With r2SCAN+rVV10, we obtain for ML GeS (structure type: SnS) (+4% uniaxial zigzag strain, no in-plane Poisson relaxation, optimization started from the polar phase) (remark: not checked against measurements) a shortest Ge-S distance (Ge with 5 neighbors) of 2.39 Å and a longest Ge-S distance (Ge with 5 neighbors) of 3.53 Å.